{"compound": "Sc2InN3", "space_group": "Immm", "method": "GGA-PBEsol", "ΔE_f [eV/atom]": -1.3}
{"compound": "LaScTaNbO8", "space_group": "P1", "system": "2 + 2 superlattice", "method": "GGA-PBEsol", "ΔE_f [eV/atom]": -3.2}
{"compound": "Ga4AsPSb2", "space_group": "P-4m2", "system": "1 + 1 superlattice", "method": "GGA-PBEsol", "remark": "doubtful: it includes the strain energy of another functional's geometry", "ΔE_f [eV/atom]": -0.2}
{"compound": "MoNi3", "space_group": "Pmmn", "method": "r²SCAN", "remark": "doubtful: it includes the strain energy of another functional's geometry", "ΔE_f [eV/atom]": 0.0}
{"compound": "Mo2PtAg", "space_group": "Pmm2", "method": "GGA-PBEsol", "remark": "doubtful: it includes the strain energy of another functional's geometry", "ΔE_f [eV/atom]": 0.1}
{"compound": "NbS2", "system": "sheet", "method": "LDA", "remark": "doubtful: it includes the strain energy of another functional's geometry", "ΔE_f [eV/atom]": -1.2}
{"compound": "ordered Ta2Mo0.5W0.5Co", "space_group": "P4/nmm", "system": "2 + 2 superlattice", "method": "LDA", "remark": "doubtful: it includes the strain energy of another functional's geometry", "ΔE_f [eV/atom]": -0.1}
{"compound": "TaS2", "system": "sheet", "method": "r2SCAN+rVV10", "remark": "doubtful: it includes the strain energy of another functional's geometry", "ΔE_f [eV/atom]": -1.2}
{"compound": "V2CAs MAX phase", "method": "PET-OMAD-S (machine-learned potential)", "ΔE_f [eV/atom]": -0.6}
{"compound": "Ta2HfNbV2C4", "space_group": "Pm", "system": "1 + 1 superlattice", "method": "MACE-MPA-0 (machine-learned potential)", "ΔE_f [eV/atom]": -0.5}
{"compound": "MnNiAs", "space_group": "Pmm2", "method": "GGA-PBE", "remark": "doubtful: it includes the strain energy of another functional's geometry", "ΔE_f [eV/atom]": -0.1}
{"compound": "AlInPBr", "space_group": "Pm", "system": "2 + 2 superlattice", "method": "PBE+D3", "remark": "doubtful: it includes the strain energy of another functional's geometry", "ΔE_f [eV/atom]": -0.3}